{"formula": "orthorhombic B1 Ta3", "sg": "Pmmn", "case": "compare: mixture", "xc": "BEEF-vdW against the same mixture relaxed again", "E(compound) − E(competing-phase mixture) in BEEF-vdW [meV/atom]": 16}
{"formula": "monoclinic N2 Ta1 Ti2", "sg": "C2/m", "case": "compare: mixture", "xc": "BEEF-vdW against the same mixture relaxed again", "E(compound) − E(competing-phase mixture) in BEEF-vdW [meV/atom]": 7}